{"compound": "Al2O3", "space_group": "R-3", "system": "(11-20) surface, 4.8 Å film", "method": "RPBE", "VBM depth below vacuum [eV]": 6.88}
{"compound": "Ir1 W1", "system": "(100)-oriented film, about 11 Å thick, with Ru for the outermost Ir", "method": "GGA-PBEsol", "work function Φ [eV]": 4.87}
{"compound": "(1 1 0)-oriented D03 Fe3Si surface", "system": "5.9 Å film", "method": "GGA-PBEsol", "maximum spin magnetic moment on a single atom [Bohr magnetons]": 2.544}
{"compound": "orthorhombic Li2 Ni1 O2", "space_group": "Immm, No. 71", "method": "AM05", "calculated maximum gap around the Fermi energy [eV]": 0.455, "calculated energy separation between the highest filled and lowest empty states [eV]": 0.455}
{"compound": "HfNI", "space_group": "R-3m", "system": "Zr substituting for Hf, 1 in 8", "method": "r2SCAN+D3(BJ)", "ΔE_sub [eV]": 0.04}
{"compound": "monoclinic Nb1 O5 Ta1", "space_group": "P2/m, No. 10", "system": "P_O (next to 2 Nb), 1 in 20", "method": "r²SCAN", "total spin moment per cell [Bohr magnetons]": 1, "maximum spin magnetic moment on a single atom [Bohr magnetons]": 0.367}
{"compound": "(0 1 0)-oriented orthorhombic Mo1 W1 surface", "space_group": "Imma, No. 74", "system": "8.9 Å film", "method": "r²SCAN", "density of states within about 0.2 eV of the Fermi energy [states/eV per atom]": 0.710}
{"compound": "(1 1 0)-oriented tetragonal Fe1 Ni1 surface", "space_group": "P4/nmm, No. 129", "system": "7.0 Å film", "method": "LDA", "density of states within about 0.2 eV of the Fermi energy [states/eV per atom]": 1.132, "spin polarisation near the Fermi level [%]": -62.96, "maximum spin magnetic moment on a single atom [Bohr magnetons]": 2.960}
{"compound": "orthorhombic Cl1 Li1", "space_group": "Immm, No. 71", "system": "S_Cl, under +1.5% of biaxial strain in the (110) plane, 1 in 27", "method": "GGA-PBEsol", "unit cell dimension a [Å]": 3.548, "unit cell dimension b [Å]": 3.632, "length of lattice vector c [Å]": 5.137, "doped-site bond distance d_avg, averaged over the 6 nearest neighbours [Å]": 2.561, "ΔV/V (per-atom volumes) [%]": -0.392}
{"compound": "monoclinic Mo1 S2 Te2 W1", "space_group": "Cm, No. 8", "method": "r2SCAN+D3(BJ)", "calculated band gap [eV]": 0.82}
{"compound": "(1 1 0)-oriented rock salt LaSe surface", "space_group": "Fm-3m, No. 225", "system": "10.6 Å film", "method": "LDA", "surface formation energy [J m-2]": 1.12}
{"compound": "dhcp Al", "space_group": "P6_3/mmc, No. 194", "system": "V_Al⁰ (site 2 of 2), 48-atom cell", "method": "LDA", "remark": "doubtful", "density of states within about 0.4 eV of the Fermi energy [states/eV per atom]": 0.426}